Simulation summary

## Zr8N5 in P-4m2, No. 115, dilute Cd solute
DFT (r2SCAN) results
cadmium heat of solution: 2.00 eV
solution energy of Cd at the solubility limit: 2.22 eV
Cd solute misfit volume ΔV: 0.5 Å^3

## MnFeCo2 in P4/mmm, No. 123, dilute Cd solute
DFT (r2SCAN) results
cadmium heat of solution: 1.37 eV
solution energy of Cd at the solubility limit: 1.37 eV
Cd solute misfit volume ΔV: 14.4 Å^3